Calculations on the helium–cobalt neutral-atom pair in isolation (lowest electronic state found, head-on collision, by centre-of-mass energy) with scalar-relativistic r2SCAN (remark: not checked against measurements; r2SCAN's free Co atom has a configuration that isn't the lowest in CCSD(T)) yield a closest-approach distance at 1 eV of 1.465 Å, a closest-approach distance at 3 eV of 1.202 Å, a closest-approach distance at 10 eV of 0.962 Å, a closest-approach distance at 30 eV of 0.753 Å and a closest-approach distance at 100 eV of 0.529 Å. Calculations on a C atom (bonded to H and 3 C; one of 3 alike) of intact adsorbed Al(iBu)3 on hydroxylated α-cristobalite SiO2(101) (single silanols, 4.9 OH/nm²) (coverage 0.61 per nm²) with PBEsol ΔSCF on r2SCAN+rVV10 geometries (remark: its lab check passed, but had no case like this) yield a C 1s binding energy (referenced to the vacuum level of the adsorbate-free surface, calibrated to one measured line) of 289.78 eV. With ωB97M(2) with measured sublimation enthalpies and rev-vdW-DF2's formation energy of the solid, we obtain for the reaction TiCl4(g) + 1/2 Si2Cl6(g) + 7/2 H2(g) → TiSi(s) + 7 HCl(g) (remark: the same calculation in ωB97M-V missed its lab check) an enthalpy change of the reaction at 298 K of 4.64 eV. With r2SCAN on r2SCAN+rVV10 geometries, we obtain for reacted AlMe3 (split into CH3Al (on Ru) and 2 × CH3 (on Ru)) on bare Ru(0001) (coverage 0.99 per nm²) (remark: other products may be lower) an adsorbate-modified work function of 4.29 eV. With scalar-relativistic PBE0, we obtain for the fluorine–scandium neutral-atom pair in isolation (lowest electronic state found, head-on collision, by centre-of-mass energy) (remark: not checked against measurements) a closest-approach distance at 1 eV of 1.309 Å, a closest-approach distance at 3 eV of 1.266 Å, a closest-approach distance at 10 eV of 1.160 Å, a closest-approach distance at 30 eV of 0.987 Å, a closest-approach distance at 100 eV of 0.759 Å and a closest-approach distance at 300 eV of 0.572 Å. With r2SCAN+rVV10, we obtain for Gd-doped polar orthorhombic ZrO2 (Pca2₁) with Gd on 6.25% of cation sites and charge-compensating vacancies on 1.56% of O sites ((111) film at +1% biaxial strain, one quasi-random Zr30Gd2O63 cell, uniform polarization reversal with the polar and spacer layers swapping roles) (remark: this method missed its lab check; real films switch at far lower fields) an intrinsic coercive field from the maximum slope of the switching path, forward of 4.4 MV/cm and a backward intrinsic coercive field (maximum-slope estimate from the switching path) of 5.1 MV/cm. With B2GP-PLYP-D3(BJ)//ωB97X-D3(BJ), we obtain for the gas-phase ion-pair formation e⁻ + Ni(acac) → Ni⁺ + acac⁻ + e⁻ (acac: acetylacetonato) (remark: not checked against measurements) a reaction threshold energy from thermochemistry at 0 K of 9.01 eV. Calculations on the surface dissociation step SiHCH2CHCH2* + * → SiCH2CHCH2* + H* on Ni/Si-terminated NiSi(111) with optB88-vdW//rev-vdW-DF2 (remark: the same calculation in rev-vdW-DF2 missed its lab check; the surface itself rearranges; the saddle is mainly another motion than the bond's breaking) yield a reaction barrier measured from the adsorbed reactant of 0.81 eV. Calculations on H(ads) on Ir(111) predosed with F to 13.6 atoms per nm² (1.03 nm² cell) with RPBE//rev-vdW-DF2 (remark: the same calculation in rev-vdW-DF2 missed its lab check on clean surfaces) yield a formation energy with H2(g) as the reference state of -0.23 eV and a change in E_ads with respect to the pristine surface (positive = less strongly bound) of 0.14 eV. With ωB97X-D3(BJ) (ωB97X-V for some structures), we obtain for the gas-phase oxidative addition Ru(C6H6) + NH3 → RuH(C6H6)(NH2) an entropy of reaction at 298 K and 1 bar of -153.1 J/(mol K) and a ZPE contribution to the enthalpy of reaction of 5.9 kJ/mol. Calculations on the reaction MeCpH* → (MeCp)* + H* on Rh(111) (MeCpH: 1-methylcyclopentadiene) with RPBE//rev-vdW-DF2 (remark: not checked against measurements) yield a reaction energy with each species adsorbed separately of -0.51 eV. With r2SCAN with semicore states, we obtain for a Ga atom (bonded to 4 O at 1.80 to 1.93 Å) (the lower in coupling of 2 such) in amorphous In-Ga-Zn oxide (In:Ga:Zn = 1:2:1) (defect-free, quenched sample 3) (remark: such values missed their lab check; a learned potential made the glass) a ⁷¹Ga NMR quadrupolar coupling parameter C_Q of -23.7 MHz. Calculations on adsorbed MoOI3 on Si-terminated Mo3Si(110) with rev-vdW-DF2 yield a shortest Mo–Si bond length between adsorbate and surface of 2.46 Å, a minimum Mo(ads)-Mo(surf) bond distance of 2.68 Å, a shortest I–Si bond length between adsorbate and surface of 2.83 Å, a shortest I–Mo bond length between adsorbate and surface of 2.92 Å, a shortest O–Si bond length between adsorbate and surface of 1.73 Å and a shortest O–Mo bond length between adsorbate and surface of 2.16 Å. Calculations on gaseous Al(NMe2)3 (name: tris(dimethylamido)aluminium) with ωB97X-D3(BJ) yield a Hirshfeld charge on Al of 0.58 e and a Hirshfeld group charge per coordinated dimethylamide of -0.19 e. With hybrid DFT (HSE06), we obtain for a Si dangling bond (backed by three Si, a centre of the Pb family) near the interface of SiO2 on (001)-oriented Si (structure model 3) (0.9 Å into the Si from interface 1) (remark: one site in one model) a total spin magnetic moment (q = -1) of 0.00 μ_B, a shortest bond distance from the Si atom, to a neighboring Si, charge state -1 of 2.311 Å and an IAO partial charge on Si (charge state -1) of -0.32 e. Calculations on Ti-site As (As_Ti) in Pb2ZrTiO6 [R3m] (with the pure elements as reservoirs) with r2SCAN with HSE06 band edges (remark: not checked against measurements) yield a midgap formation energy of 6.53 eV and an energetically most favorable charge state, Fermi level halfway between VBM and CBM of 1 e. With scalar-relativistic LDA, we obtain for the aluminum–strontium neutral-atom pair in isolation (lowest electronic state found, relative to the separate atoms) (remark: not checked against measurements) a potential energy of interaction with the atoms 1.8 Å apart of 6.324 eV, a potential energy of interaction with the atoms 2 Å apart of 3.146 eV, a potential energy of interaction with the atoms 2.2 Å apart of 1.263 eV, a potential energy of interaction with the atoms 2.4 Å apart of 0.195 eV, a potential energy of interaction with the atoms 2.6 Å apart of -0.332 eV and a potential energy of interaction with the atoms 2.8 Å apart of -0.581 eV. Calculations on an adlayer of atomic Br on N/Ti-terminated TiN(100) (1.07 nm² cell) with rev-vdW-DF2 yield an eΦ at an adsorbate coverage of 0.9 per nm² of 4.21 eV, a q_Bader per adsorbate (average, 0.9 nm⁻²) of -0.66 e, an eΦ at an adsorbate coverage of 1.9 per nm² of 4.96 eV, a q_Bader per adsorbate (average, 1.9 nm⁻²) of -0.61 e, an eΦ at an adsorbate coverage of 2.8 per nm² of 5.49 eV and a q_Bader per adsorbate (average, 2.8 nm⁻²) of -0.58 e. Calculations on 4H-SiC (P63mc) with P on 2.78% of the C sites (1.3×10²¹ cm⁻³) (periodic array of neutral dopants, site beside 4 Si (hexagonal), at the undoped r2SCAN lattice, site symmetry 3m, no spin-orbit coupling) with DFT (r2SCAN) (remark: not checked against measurements; another form is close in energy, and other methods may prefer it) yield a Fermi energy EF above the conduction-band minimum (CBM) of 0.346 eV. With PBE0-D3(BJ)//ωB97X-D3(BJ), we obtain for the gas-phase dissociative electron attachment e⁻ + Hf(MeCp)2Me(OMe) → Hf(MeCp)Me(OMe) + MeCp⁻ (remark: not checked against measurements) a reaction threshold energy from thermochemistry at 0 K of 2.39 eV. Calculations on N-site As (As_N) in wurtzite AlN (neutral) with DFT (r2SCAN) yield a nearest-neighbor As–Al distance (3 Al atoms) of 2.22 Å, a spring constant along the As–Al axis for each of the 3 nearest Al atoms of 14.0 eV/Å², a distance between As and its 4th closest Al neighbour of 2.26 Å and an As–Al stretching force constant for the 4th nearest Al atom of 11.6 eV/Å². Calculations on a surface Mg atom (bonded to 5 O, and to Cl of the adsorbate; level with the adsorbate-free surface's top heavy atom; one of 2 alike) beside intact adsorbed AlCl3 on pristine MgO (100) facet (coverage 0.71 per nm²) with HSE06 ΔSCF on r2SCAN+rVV10 geometries (remark: its lab check passed, but had no case like this) yield a Mg 2p3/2 CLS relative to the substrate component of 0.82 eV. With RPBE, we obtain for thorium at the coherent Ir(111)//Ru(0001) interphase boundary (one solute atom per 0.77 nm², matched at 1:1 surface cells, rotated by 0°, Ru strained by 0.5% and 0.5%) (remark: the same calculation in r2SCAN missed its lab check; an idealized interface, with no sites tried inside the Ru; the conductor would break within itself first) a free-surface minus interface segregation energy per solute atom (Rice-Wang, negative = embrittling), with the solute on the Ir fracture surface of -3.81 eV. Calculations on one NH3 molecule in hydrogenated amorphous silicon carbide (SiC:H) with 42% H (modelled as Si40C44H60) (at one cell's lowest site, centred 2.15 Å from the nearest atom of the undisturbed glass, closest contact H to H 1.98 Å, at rest) with r2SCAN+rVV10 (remark: the glass is a bond-switching model) yield a net Bader charge on the molecule of 0.00 e, a maximum bond length in the molecule of 1.019 Å, a Δr_max of the host atoms of 0.20 Å and a strain energy E_strain of the host glass of 0.09 eV.